{"formula": "amorphous InGaZnO4 quenched at 270 K/ps", "case": "In atom (neighbours O at 2.06, 2.12, 2.15, 2.29, 2.31 and 2.45 Å; nearest metal Zn at 2.93 Å; 3.43 Å from the defect) at interstitial H (charge +1; as a hydroxyl; nearest metals Zn at 2.5 Å, Ga at 2.6 Å, In at 2.6 Å, Zn at 2.9 Å and In at 3.1 Å)", "xc": "r2SCAN", "remark": "not checked against measurements; a learned potential made the glass; without the cell's charged background, about 0.2 eV higher per unit of positive charge; with the core hole its sign may differ", "initial-state chemical shift of the In 1s binding energy from its mean in the defect-free film [eV]": -0.04, "initial-state In 1s core-level shift (CLS) from the same atom's binding energy in the pristine structure [eV]": 0.25}